Task: estimate the r2SCAN+U result for CdCu2O4 (space group #131).
Answer: E_f -0.67 eV/atom

Q: What does DFT-r2SCAN give for OZr2 (space group #58)?
A: The E_f is -1.97 eV/atom.

Q: What does DFT-r2SCAN give for Ta4Ge4As3Se (space group P4mm)?
A: The E_f is -0.38 eV/atom.

Q: What does r2SCANh give for KLi3Lu4O16Si4 (space group #1)?
A: The E_f is -3.23 eV/atom.

Task: estimate the r2SCAN+rVV10 result for S3Sn2Tl2 (space group #15).
Answer: E_f -0.49 eV/atom

Q: What does DFT-r2SCAN give for Be2N3Nb (space group #9)?
A: The E_f is -1.14 eV/atom.

Task: estimate the DFT-HSE06 result for Hg2MoO4 (space group C2/c).
Answer: E_f -1.23 eV/atom

Task: estimate the DFT-r2SCAN result for PtBeSi (space group Pnma).
Answer: E_f -0.44 eV/atom

Q: What does DFT-r2SCAN give for CaLuNaO6Zn3 (space group #19)?
A: The E_f is -2.30 eV/atom.

Task: estimate the rev-vdW-DF2 result for HfMoSe3Te (space group #164).
Answer: E_f -0.84 eV/atom

Q: What does HSE06+D3 give for Ge2S3Sb2Te2 (space group #164)?
A: The E_f is -0.17 eV/atom.

Task: estimate the r2SCAN+rVV10 result for LiS2V (space group #194).
Answer: E_f -1.35 eV/atom

Task: estimate the DFT-r2SCAN result for Gd3OZn (space group #221).
Answer: E_f -1.28 eV/atom

Task: estimate the DFT-HSE06 result for GaGe2LiN4 (space group #7).
Answer: E_f -0.43 eV/atom

Q: What does DFT-r2SCAN give for Ga11SiO18 (space group Cm)?
A: The E_f is -2.10 eV/atom.

Task: estimate the DFT-PBEsol result for FeCoAlSi (space group F-43m).
Answer: E_f -0.61 eV/atom